compound  symmetry  system  theory  remark  result
aqueous equilibrium [Ce(H2O)9]⁴⁺ + C2O4²⁻ ⇌ [Ce(C2O4)(H2O)6]²⁺ + 3 H2O  -  ligand, in any protonation state: oxalate  PBE0-D3(BJ)/SMD//B3LYP-D4 with 12 explicit outer waters  the same calculation in ωB97M-V/SMD missed its lab check; the method's mean absolute error on like measurements is 2.2 log units  log₁₀ K_bind (25 °C) 17.4
amorphous In-Ga-Zn oxide (In:Ga:Zn = 1:3:2)  -  O atom (bonded to 2 Ga and 2 Zn; to 2 Ga and 1 Zn without the defect; 3.46 Å from the defect) at interstitial H (charge -1; as H on metal; nearest metals Ga at 1.6 Å, Ga at 2.4 Å, Zn at 2.4 Å, Ga at 2.8 Å and Zn at 2.9 Å)  r²SCAN  not checked against measurements; a learned potential made the glass; usually not the lowest form at this charge; includes a lasting rearrangement of the glass; without the cell's charged background, about 0.2 eV higher per unit of positive charge; with the core hole its sign may differ  initial-state O 1s core-level shift (CLS) from the mean O binding energy in the defect-free film 0.13 eV; initial-state contribution to the O 1s binding energy shift, referenced to the same atom with no defect present 0.02 eV
OH-terminated a-MoO₃ (4.1 OH/nm²) as a model for molybdenum native oxide  -  reaction [C4H9S]* + MoO2Cl2 → Cl* + [C4H9S]MoO2Cl at a full inhibitor layer of butanethiol (bound by BuSH + OH* → C4H9S* + H2O; 4.1 per nm²), less one molecule per cell,, in-plane cell area 1.46 nm², pressure of the gas 10 Pa  transition-state theory on HSE06-D3(BJ)//r2SCAN+rVV10  not checked against measurements; from a constrained structure, not a true saddle; one patch of a glass that a learned potential made; with estimated vibrations  log10 of the rate constant from the adsorbed state in s⁻¹ at 400 °C 2.3
am-HfO₂ with a surface OH concentration of 6.7 per nm²  -  C atom (in C4H10Al; bonded to 3 H and C; one of 2 alike) of the adsorbed product of the step O-H* + AlEt3 → O-AlEt2* + C2H6, adsorption density 0.84 nm⁻²  HSE06 ΔSCF on r2SCAN+rVV10 geometries  its lab check passed, but had no case like this; one small patch, and a learned potential made the glass; the product may have lower forms  C 1s binding energy (referenced to the vacuum level of the adsorbate-free surface, calibrated to one measured line) 288.91 eV
wz-Al₀.₆₇Sc₀.₃₃N with O impurities on 6.25% of anion lattice sites, compensated by vacancies on 2.08% of cation lattice sites  -  fully relaxed, one Al₃₁Sc₁₆N₄₅O₃ SQS, lowest unconstrained polarization switching pathway found for 48 f.u.  HSE06 on r2SCAN+rVV10 geometries  -  theoretical energy band gap (at the transition state) 4.1 eV
otherwise clean pseudomorphic Si₀.₇₅Ge₀.₂₅(001)-2×1 on Si (−1.0% in-plane strain)  -  reaction H* + H* → H2(g) (recombinative desorption) at the two atoms of one dimer (Si-H and Si-H), A = 2.36 nm² per surface cell  HSE06-D3(BJ)//r2SCAN+rVV10  not checked against measurements; one random arrangement of the alloy  energy of reaction to the separated products 1.97 eV; energy of reaction to the adsorbed products (desorption not included) 1.87 eV; product desorption energy 0.09 eV
the gas-phase dissociative ionization e⁻ + MoOCl(OiPr) → MoCl(OiPr)⁺ + O + 2 e⁻  -  -  B2GP-PLYP-D3(BJ)//ωB97X-D3(BJ)  not checked against measurements  thermochemical reaction threshold ΔE(0 K) 14.03 eV
amorphous In-Ga-Zn oxide (In:Ga:Zn = 10:1:1)  -  O atom (bonded to 2 In and 1 Ga; 3.00 Å from the defect) at interstitial H (charge -1; as H on metal; nearest metals In at 1.9 Å, In at 2.3 Å, In at 2.9 Å, Ga at 3.1 Å and Ga at 3.4 Å)  LAK on r2SCAN geometries  such values missed their lab check; a learned potential made the glass; usually not the lowest form at this charge  ¹⁷O QCC (C_Q) 4.97 MHz
Si  -  nearest-neighbor Se_Si–Se_Si pair, M_tot = 0 μ_B at q = +2, M_tot = 1 μ_B at q = +1  HISS  this method missed its lab check  (2+/+) CTL above the VBM 1.04 eV; (2+/+) CTL below the CBM 0.38 eV
reaction 1/2 [RhCl(CO)2]2(g) + O2(g) → Rh(s) + 2 CO2(g) + 1/2 Cl2(g)  -  -  RPBE//rev-vdW-DF2  this method missed its lab check, putting depositions too far uphill  electronic contribution to the reaction energy -3.55 eV; reaction Gibbs energy at 200 °C with all gaseous species at partial pressures of 1 bar -3.97 eV; reaction Gibbs energy at 300 °C with all gaseous species at partial pressures of 1 bar -4.06 eV; reaction Gibbs energy at 400 °C with all gaseous species at partial pressures of 1 bar -4.14 eV
CHOH(a) → COH(a) + H(a) on Ti₅Si₃(0001)-Si/Ti  -  -  rev-vdW-DF2  the program warned about an electronic state; the saddle is mainly another motion than the bond's breaking  length of the breaking C-H bond in the transition state 1.24 Å; magnitude of the imaginary vibrational wavenumber at the saddle point, slab kept rigid 269 1/cm; Q_ads^TS (Bader, net) -1.24 e; zero-point energy correction to the forward activation energy -0.08 eV
2H-MoSe₂  -  point defect As_Mo  DD-RSH-CAM  -  shortest As–Se bond length, q = +1 2.48 Å; off-center displacement of As (charge state +1) 0.70 Å; shortest As–Se bond length, q = 0 2.46 Å; off-center displacement of As (charge state 0) 0.61 Å; shortest As–Se bond length, q = -1 2.49 Å; off-center displacement of As (charge state -1) 0.57 Å
the reaction cyclo[CH(SiH2)CHCHCHCH]* → cyclo[CH(SiH)CHCHCHCH]* + H* on Si-terminated TaSi2(10-12)  -  -  optB88-vdW//rev-vdW-DF2  not checked against measurements  energy of reaction with all species adsorbed separately 0.13 eV
one Cr atom on free-standing monolayer 1H-WS2 with O in place of one S of the upper face  -  where it lands from above, in a periodic sheet of 81 atoms  r2SCAN+rVV10  -  HOMO energy relative to the vacuum level on the atom's side -4.24 eV; bottom empty electronic level, measured from the vacuum level on the side where the atom sits -3.99 eV
hydroxylated m-ZrO₂(1̄11) with 4.5 × 10¹⁴ bridging OH/cm²  -  reaction [C4H10O3P]H* + Hf(NMe2)4 → [C4H10O3P]Hf(NMe2)3* + HNMe2 (Hf(NMe2)4 = tetrakis(dimethylamido)hafnium) at a full inhibitor layer of butylphosphonic acid (bound by BuPO3H2 + OH* → PC4H10O3* + H2O; 4.5 per nm²), in-plane cell area 1.33 nm², pressure of the gas 10 Pa  transition-state theory on r2SCAN+rVV10  not checked against measurements; a product has no bond to the surface, and might desorb; other bonds change too; the reference layer relaxed to a lower form; the separated products may be too high; with estimated vibrations  activation energy from the local Arrhenius slope for gaseous product desorption at 250 °C 0.68 eV; log10 of the pre-exponential of the product desorption step in s⁻¹ at 250 °C 16.9; base-10 logarithm of the product desorption rate constant in s⁻¹ at 250 °C 10.3
Si2N2O  Cmc21  vacancy of O next to a vacancy of O, charge +2, atom: Si with 3 N at 1.65 Å, 2.2 Å from the defect  r²SCAN  the vacancy's electrons may be shared out unevenly  ground-state Bader charge of Si 2.95 e; Si Bader charge variation ΔQ with respect to the perfect lattice -0.18 e
amorphous In-Ga-Zn-O (In:Ga:Zn = 2:1:1)  -  Ga atom (bonded to 4 O; 2.53 Å from the defect) at interstitial H (charge -1; as a hydroxyl; nearest metals Ga at 2.5 Å, Ga at 2.6 Å, In at 2.8 Å, Ga at 3.1 Å and Ga at 3.1 Å)  HSE06 on r2SCAN geometries  such values missed their lab check; a learned potential made the glass; it may ionize in a larger cell; metals trap two of the electrons, and in HSE06 such forms are almost never as stable as charge +1; includes a lasting rearrangement of the glass  ⁷¹Ga C_Q 26.5 MHz
atomic O adsorbed on Si-terminated C49-TiSi2(021) (axes a < c < b)  -  -  optB88-vdW//rev-vdW-DF2  the same calculation in rev-vdW-DF2 missed its lab check  energy of formation from H₂O(g) and H₂(g) -1.45 eV
InGaZnO₄ (amorphous, quench rate = 270 K/ps)  -  O atom (bonded to 1 In and 2 Ga at 1.78 to 2.05 Å), quenched structure 8, no defects  r²SCAN  such values missed their lab check; a learned potential made the glass; the sign means little, as η is near 1  ¹⁷O QCC (C_Q) -5.25 MHz; quadrupole asymmetry parameter η 0.96
t-phase Hf₀.₅Zr₀.₅O₂ (P42/nmc) with 18.8% In (cation-site basis) and 4.69% compensating O vacancies (O-site basis)  -  fully relaxed, single Hf₁₃Zr₁₃In₆O₆₁ SQS  r²SCAN  the same calculation in r2SCAN+rVV10 missed its lab check; the tetragonal cell is distorted, and is tetragonal only on average; nearer to cubic than to tetragonal  average clamped static dielectric constant 28.2; lowest eigenvalue of the clamped static dielectric tensor 24.0; intermediate principal low-frequency dielectric constant at constant strain, ionic plus electronic 28.8; highest principal static relative permittivity at constant strain 31.8
isolated TiO₂(100) slab of 8 cation layers cleaved from bulk anatase (I41/amd)  -  2×1 slab model with a 72 Å² cross section, 10 H₂O added to each of its two faces  PBEsol on r2SCAN+rVV10 geometries  the same calculation in r2SCAN+rVV10 missed its lab check  E_surf (mean of both faces, relative to the crystal and free H2O at 0 K) -1.1 J m⁻²; total-energy change on adsorption per H₂O added to the pristine slab (negative if stabilizing) -0.790 eV
the reaction Al(Me-amd)Cl* → Al(Me-amd)* + Cl* on Al-terminated θ-CuAl2(001)  -  Me-amd: N,N'-dimethylacetamidinate  r2SCAN+rVV10//rev-vdW-DF2  this method puts whole depositions too far uphill  energy of reaction with all species adsorbed separately 0.54 eV
gaseous Mo(allyl)3  -  name: tris(allyl)molybdenum  binary-encounter-Bethe (BEB) theory on Hartree-Fock orbitals with an ωB97M-V threshold  not checked against measurements; Hartree-Fock's electronic state may differ from DFT's  σ_max (total electron-impact ionization) 28.0 Å²; E(σ_max) for electron-impact ionization 72 eV
OH-covered a-Ta₂O₅ with 4.7 OH nm⁻²  -  reaction O-H* + AlMe2Cl → O-AlMeCl* + CH4 (first ligand exchange), A = 1.27 nm² per surface cell  transition-state theory on ωB97M-V//r2SCAN+rVV10  r2SCAN+rVV10 missed its lab check on barriers; one patch of a glass that a learned potential made; other bonds change too  log10[k(100 °C)/s⁻¹], starting from the adsorbed state 2.7; log10[k(200 °C)/s⁻¹], starting from the adsorbed state 4.8; log10[k(300 °C)/s⁻¹], starting from the adsorbed state 6.1; log10[k(400 °C)/s⁻¹], starting from the adsorbed state 7.0
one excess Sr atom in organosilicate low-k dielectric (SiCOH) with 1/4 of bridges as CH₂  -  for q = 0, averaged over cells with only the lowest-energy site of each counted  r²SCAN  this method missed its lab check; the glass is a bond-switching model  nearest-neighbor distance of Sr 2.33 Å
Al1 Cu1  C2/m, monoclinic  point defect W_Cu, Cu 2a site, β = 125°  PBEsol + defect scattering theory  not checked against measurements  Δρ_0,avg/c in the dilute limit 33.6 μΩ cm per at.%
clean GaN(10-10)  -  reaction NH2N(CH3)2(g) → NH2* + N(CH3)2* (dissociative adsorption; NH2 goes to the N atom and N(CH3)2 to the Ga atom) at two top atoms that surface each other across a trough (bare Ga and bare N), 1.32 nm² cell  transition-state theory on rev-vdW-DF2//r2SCAN+rVV10  r2SCAN+rVV10 missed its lab check on barriers  decadic logarithm of the rate per available site in 1/s, from the gas phase over the barrier, at 1 Torr and 700 °C -0.2; decadic logarithm of the rate per available site in 1/s, from the gas phase over the barrier, at 1 Torr and 900 °C 0.2; decadic logarithm of the rate per available site in 1/s, from the gas phase over the barrier, at 1 Torr and 1100 °C 0.5; log10[k(700 °C)/s⁻¹], starting from the adsorbed state 2.9; log10[k(900 °C)/s⁻¹], starting from the adsorbed state 5.0; log10[k(1100 °C)/s⁻¹], starting from the adsorbed state 6.4
the gas-phase dissociation Pd(OAc)2⁻ → Pd(OAc)⁻ (rearranged) + OAc  -  -  ωB97M-V//ωB97X-D3(BJ)  not checked against measurements  D(0 K) 4.20 eV
isolated neutral Ne–Pd diatomic system  -  b = 0 trajectory on the lowest electronic state found, as a function of relative translational energy  scalar-relativistic LDA  not checked against measurements  distance of closest approach at 1 eV 1.825 Å; distance of closest approach at 3 eV 1.630 Å; distance of closest approach at 10 eV 1.400 Å; distance of closest approach at 30 eV 1.178 Å; distance of closest approach at 100 eV 0.923 Å; distance of closest approach at 300 eV 0.694 Å
As1 Ga1  -  point defect O_As, neutral, off-center O, 1 unpaired electron, defect concentration 1×10²⁰ cm⁻³  HSE06 (partly with r2SCAN force constants) + T-matrix and Boltzmann transport  the same calculation in r2SCAN missed its lab check; leaves out scattering by the defect's spin or reorientation  phononic thermal conductivity k_ph at 200 K 29.7 W m⁻¹ K⁻¹; phononic thermal conductivity k_ph at 400 K 17.8 W m⁻¹ K⁻¹; phononic thermal conductivity k_ph at 600 K 12.9 W m⁻¹ K⁻¹
Hf1 O4 Zr1  Cmmm, orthorhombic  point defect B_O, at the 4j position with 2 hafnium and 1 zirconium neighbors averaging 2.10 Å away, using elemental reservoirs  HSE06  an unsure finite-size correction; not checked against measurements  defect formation energy with E_F halfway between the VBM and CBM 3.87 eV; q minimizing the formation energy E_f(q) at E_F = E_g/2 above the VBM 5 e; formation energy in the +5 charge state with the Fermi level at the valence band maximum -9.43 eV
polar orthorhombic (Pca21) Hf0.5Zr0.5O2 with Ca on 3.12% of the cation sites and compensating vacancies on 1.56% of the O sites  -  clamped to the polar phase's (111) plane at -1% biaxial strain, in its own lowest orientation, one quasi-random Zr16Hf15CaO63 cell  r²SCAN  not checked against measurements  theoretical energy band gap (counting any defect levels) 4.1 eV